Crystal	Space group	Theory	Remark	Result
rhombohedral Al2Cu4ScZn	#166	r2SCAN	-	hyperbolic spectral bandwidth Δ(ħω) 0.00 eV; ⟨ε2^inter⟩ (800–2500 nm) 30
YZnSi	P63/mmc	r2SCAN	-	volume-normalized absorption cross section of a small nanosphere in water (400–700 nm) 14 μm²/μm³; volume-normalized absorption cross section of a small nanosphere in water (700–1350 nm) 6.5 μm²/μm³
Hf2NSn MAX phase	#194	r2SCAN	-	DOS(EF) 0.37 per eV per atom
monoclinic C6H16Ag2Br4N2	#14	HSE06	-	calculated electronic band gap 4.06 eV
tetragonal Au2Ta3	#139	r2SCAN	-	elastic modulus c11 274 GPa; elastic modulus c12 206 GPa; elastic modulus c13 161 GPa; elastic modulus c33 298 GPa; elastic modulus c44 86.9 GPa; elastic modulus c66 127 GPa
tetragonal BaIn2Zn2	#139	r2SCAN	-	number of electrons in occupied 5p states per Ba atom 6.0; DOS-weighted average of E − EF over occupied Ba 5p states -13.65 eV; number of electrons in occupied 3d states per Zn atom 10; DOS-weighted average of E − EF over occupied Zn 3d states -7.33 eV; number of electrons in occupied 5s states per In atom 1.5; DOS-weighted average of E − EF over occupied In 5s states -5.48 eV
monoclinic I4NaPu	#12	HSE06	-	calculated Eg (direct) 2.84 eV
cubic AlFe4Nb	#216	r2SCAN	-	interband part of Im ε(ω) at a photon energy of 3 eV 17; interband part of Im ε(ω) at a photon energy of 5 eV 9.4
orthorhombic Mo8NbTa3	#71	r2SCAN	-	λ at the reflectance dip 530 nm; reflectance R(λ_dip) 54 %
tetragonal Be2P2Ra	#139	r2SCAN	-	average volume per atom 18.9 Å³ per atom
cubic BIn2Pt6	#225	r2SCAN	elastically unstable	elastic modulus c11 257 GPa; elastic modulus c12 187 GPa; elastic modulus c44 -9.8 GPa
monoclinic Au6Cu2Mn	#12	r2SCAN	-	calculated E_gap with SO coupling 0.00 eV